With DFT-r2SCAN, we obtain for Ti substituting for Al at the Σ5 (310)[001] symmetric tilt grain boundary in θ-CuAl2 (substituting on the most open Al site, one solute atom per 0.91 nm²) (remark: not checked against measurements) an energy of the segregated solute minus that of the solute on a substitutional site in bulk CuAl$_2$ of -0.51 eV.